Q: What does rev-vdW-DF2 give for Co(Me-amd) adsorbed on Co/Si-terminated CoSi2(110) (Me-amd: N,N'-dimethylacetamidinate)?
A: The shortest adsorbate-to-substrate Co–Si bond distance is 2.36 Å, the shortest bond from adsorbate Co to surface Co is 2.66 Å, the shortest adsorbate-to-substrate N–Si bond distance is 1.83 Å, the Co-N bond length of the adsorbed species is 1.97 Å, the maximum C–N bond distance in the adsorbate is 1.46 Å and the carbon–carbon bond length in the adsorbate is 1.51 Å.

Q: What does rev-vdW-DF2 give for CoCl adsorbed on the Si-precovered (15.4 nm⁻²), Co/Si-terminated (100) surface of CoSi (in-plane cell area 1.17 nm²)?
A: The shortest adsorbate-to-substrate Co–Si bond distance is 2.21 Å, the shortest bond from adsorbate Co to surface Co is 2.60 Å, the shortest adsorbate-to-substrate Cl–Si bond distance is 2.47 Å and the Co-Cl bond length of the adsorbed species is 2.28 Å.